{"formula": "amorphous InGaZnO4 (cooled at 270 K/ps)", "case": "metal with a share of the trapped electrons at an O vacancy holding one H (charge -1; with two electrons trapped on metals)", "xc": "r2SCAN", "remark": "such values missed their lab check; a learned potential made the glass; most sites may ionize in a larger cell; most sites include a lasting rearrangement of the glass; most sites are probably less stable than at charge +1", "average magnitude of C_Q(⁶⁷Zn) over 9 such Zn sites [MHz]": 23.2, "minimum magnitude of the ⁶⁷Zn quadrupolar coupling constant C_Q over 9 sites where that atom is Zn [MHz]": 14.8, "highest absolute value of C_Q(⁶⁷Zn) across 9 Zn-occupied sites [MHz]": 43.3, "site-to-site variation in the absolute ⁶⁷Zn quadrupole coupling constant C_Q (1σ, 9 zinc sites) [MHz]": 9.9}